DFT results

W4S3Te5 (Pm) by rev-vdW-DF2 -> electronic DOS in a window of about ±0.4 eV centered on the Fermi energy 0.291 states/eV per atom
rhombohedral ordered Ge$_{1.5}$Si$_{1.5}$N$_{4}$ (R3) by PBEsol (remark: without LO-TO splitting) -> highest optical phonon frequency at Γ 902 1/cm